Computed values

1. monoclinic ZrO2 (P21/c), Cl on O's site next to interstitial O, charge -2, spin 1/2, on the O site with 3 Zr at a mean 2.09 Å, about C1 symmetry, nucleus: Zr with 6 O at 2.11 to 2.28 Å and 1 Cl at 2.48 Å, with the most spin: PBEsol on HSE06 geometries (remark: hardly checked against measurements for such a metal; much of the isotropic part may be the PAW potential's error; the isotropic part is numerically unsure by about 3 MHz; the orbital term is left out, and may be large; the isotropic part lacks core polarization) ⁹¹Zr Fermi contact term A_iso 41.0 MHz